At the r2SCAN level, LaAu2Bi (P6_3/mmc, no. 194) shows a bulk modulus B of 79 GPa.